DFT results

Fe<sub>3</sub>Co<sub>2</sub> (C2/m) was studied in HSE06, where its mean atomic volume equals 12 A^3/atom. Within B3PW91, K2AgSb (Cmcm) (-2.25% uniaxial strain along [100], other dimensions held) is found to have a computed E<sub>gap</sub> of 2.1 eV.